Cu2B2SeS3 (space group C2) / r2SCAN / frequency ω of the strongest infrared-active mode 533 cm-1 / integrated molar absorption coefficient of the strongest IR band 707 km/mol / total infrared intensity 2444 km/mol / highest longitudinal-optic (LO) polar mode frequency 669 cm-1
Sr2ZnSbN (space group P21/m), positive charge carriers (holes) / HSE06+SOC / (S²σ/τ)_max at T = 300 K subject to abs(S) ≥ 100 μV/K 5.6 ×10¹⁰ W/(m K² s)
ScAu3 (space group Pmmn) / r2SCAN (remark: without LO-TO splitting) / maximum zone-center phonon frequency (no LO-TO splitting) 208 cm-1
Si / r2SCAN / rms atomic displacement of silicon per Cartesian direction at 298 K 0.076 angstrom
calcium magnesium tungsten nitride Ca2MgWN4 (space group Pmn21), electron transport / r2SCAN+SOC / Seebeck coefficient at 600 K and a carrier concentration of 1e+18 cm⁻³ -692 uV/K / Seebeck coefficient at 600 K and a carrier concentration of 1e+19 cm⁻³ -494 uV/K / Seebeck coefficient at 600 K and a carrier concentration of 1e+20 cm⁻³ -299 uV/K / Seebeck coefficient at 600 K and a carrier concentration of 1e+21 cm⁻³ -121 uV/K
BeCdSn2As4 (space group I-4) / r2SCAN+rVV10 / V/N 25 Å³/atom
Te2SO7 (space group Pmn21), electron transport / HSE06+SOC / Seebeck coefficient at 900 K and a carrier concentration of 1e+18 cm⁻³ -775 uV/K / Seebeck coefficient at 900 K and a carrier concentration of 1e+19 cm⁻³ -576 uV/K / Seebeck coefficient at 900 K and a carrier concentration of 1e+20 cm⁻³ -378 uV/K / Seebeck coefficient at 900 K and a carrier concentration of 1e+21 cm⁻³ -182 uV/K
TeO3 (space group P6322) / r2SCAN / ordinary refractive index 2.207 / refractive index for polarisation parallel to the c-axis 2.259